DFT results

Within HSE06@PBE, ordered In₀.₅Al₀.₅N (I4₁/amd) is found to have a calculated min. direct gap of 2.934 eV. Experiment gives In0.5Al0.5N (alloy, wurtzite, P63mc) an optical gap of 2.56 eV (film, sputtered on sapphire, degenerate n-type 10^20-10^21 cm-3, Burstein-Moss shifted).
Within revPBE, InSn (Pm3̄m) is found to have a volume per atom of 28.6 A^3/atom.
Within SevenNet-l3i5 (machine-learned potential), Se₃W (P6/mmm) is found to have a relative energy vs. the P4/ncc polymorph of 209.7 meV/atom.
Within DFT-PBE, FeMoSi₂ (P2₁) (strained +1.5% in shear between [010] and [100]) is found to have a N(E) within ~0.2 eV of E_F of 0.756 states/eV per atom, a spin polarization near the Fermi level of 0.49 % and a maximum local spin moment of 0.653 μB.
Within rVV10, Ga₂Se₂Te (R3̄m) is found to have a theoretical density of 5.687 g/cm³, an avg. NN distance r_NN of 2.654 Å, an a of 3.864 Å, a lattice constant c of 28.79 Å and an average of the 6 shortest interatomic distances from the Ga site of 2.805 Å.
AuAgHg2 (Pmm2) (-1.5% biaxial strain in the (001) plane) was studied in DFT-PBEsol, where its Fermi-level density of states equals 0.322 states/eV per atom and its avg. in-plane stress (+ = tension) equals -1.546 GPa.
Within DFT (r2SCAN), half-Heusler MnNiSb (10 GPa) is found to have a magnetic moment of 1.33 μB per atom. As measured, MnNiSb (C1b, F-43m) at ambient pressure has a saturation moment per atom of 1.28 μB.
Be₂CdGe₂ (P4/nmm) was studied in PET-MAD-S 1.6 (machine-learned potential), where its frequency of the lowest Γ-point optical mode (negative values denote imaginary frequencies) equals -56.30 1/cm.